BiSnTi4N2 in P-6m2, Sb dopant on a Bi site, 1 of 4 replaced by OFR2 (remark: doubtful: it includes the strain energy of another functional's geometry) => substitution energy E_sub -0.67 eV
Al2Co in P4/mmm, neutral Al-site vacancy, 24-atom supercell by PBEsol => mean density of states in a window of roughly ±0.4 eV centred on E_F 0.453 states/eV per atom
AlLa2Si in Pmc21, As dopant on a Si site, 1 of 8 replaced by HSE06 => mean density of states in a window of roughly ±0.4 eV centred on E_F 0.706 states/eV per atom
Be2MgN2 in P-3m1, (10-11) facet, 13.6-Å-thick slab by WC => electron affinity 1.17 eV
Cu2Ag5 in R-3m, (11-20) facet, 5.6-Å-thick slab by EAM (force field) => surface formation energy 1.16 J m⁻²
Co7Ti2 in Fmmm, (001) facet, 5.8-Å-thick slab by r2SCAN (remark: doubtful) => surface formation energy 2.52 J m⁻²
AlScBa3O6 in Cmcm by r2SCAN => ρ_calc 5.574 g cm⁻³, ⟨d_NN⟩ 2.133 angstrom, a-axis lattice constant 5.665 angstrom, lattice parameter b 21.53 angstrom, c 5.665 angstrom, average nearest-neighbor distance around Al (CN = 5) 1.912 angstrom
ZnLaSi in I41md, (110) facet, 4.5-Å-thick slab by HISS => mean density of states in a window of roughly ±0.2 eV centred on E_F 0.474 states/eV per atom
Ag2CdGeSe3Te in Cm by HISS => calculated min. direct gap 1.050 eV, reciprocal of the direction-averaged inverse hole effective mass 0.281 m_e
LaTiIr2Ga in I-4m2, (100) surface, 6.1 Å film by PBEsol => electron work function 3.83 eV
Ta3W4Cr in P4/mmm, V substituting for W (14-fold site), 1 in 16 by PBEsol => mean density of states in a window of roughly ±0.4 eV centred on E_F 0.615 states/eV per atom
Cd3LiCsO4 in Cm, neutral Cd-site vacancy (site 3 of 3), 27-atom supercell by LDA => total magnetic moment per cell 1.999 μ_B, maximum local spin moment 0.293 μ_B
Cu3Ag4 in R3m, neutral Cu-site vacancy (site 1 of 3), 28-atom supercell, Ag-rich conditions by r2SCAN+D3(BJ) (remark: doubtful: it includes the strain energy of another functional's geometry) => ΔE_f 1.14 eV
thortveitite-type calcium pyroarsenate, S dopant on an O site (site 1 of 3), 1 of 21 replaced by HSE06 (remark: doubtful: the cell's symmetry or starting geometry may have kept it from a lower structure) => mean dopant–neighbour distance over the 2 closest atoms 2.204 angstrom
Cu3VO6 in Cmc21, (110) facet, 13.2-Å-thick slab by HSEsol => electron affinity 5.74 eV
ordered Ge2.5Si2.5C in P1, neutral Ge-site vacancy (site 2 of 5), 48-atom supercell by PBEsol => mean density of states in a window of roughly ±0.4 eV centred on E_F 0.186 states/eV per atom